{"formula": "Al2B3N5", "sg": "C2", "case": "(100) surface, 9.4 Å film", "xc": "HSE06@PBE", "calculated band gap [eV]": 4.95}
{"formula": "Sn2GePb", "sg": "#156", "case": "(11-20) surface plane, d_slab = 6.9 Å", "xc": "LDA", "remark": "doubtful: it includes the strain energy of another functional's geometry", "surface energy [J/m²]": 0.52}